With r2SCAN meta-GGA, we obtain for CoCu$_{2}$RhTi$_{2}$ (No. 38) ((1,1) superlattice) a mean distance from Rh to its 10 nearest neighbours of 2.633 Å.